SiH4 adsorbed on Si-terminated PtSi(011) (axes b < a < c) precovered with 5.7 F per nm², surface cell area 1.58 nm² | rev-vdW-DF2 (remark: the surface itself rearranges; the layer rearranges into a lower form than its reference; it may split as it lands) | longest Si-H bond length within the adsorbate: 1.51 Å